Calculated properties

We ran DFT-LDA on HfSnTiSe6 (Cm) (remark: doubtful: it includes the strain energy of another functional's geometry) and found that its enthalpy of mixing ΔH_mix from the C2/m end members Hf2TiSe6 and Sn2TiSe6 is 9.120 meV per atom.